At the rev-vdW-DF2 level, 1,2,4-triazole adsorbed on TiN(111), with a full layer of O in the places of the next N (coverage 1.08 per nm², intact) (remark: an idealized termination; a bond of the surface opens) shows a length of the shortest adsorbate-to-surface N-Ti bond of 2.12 Å.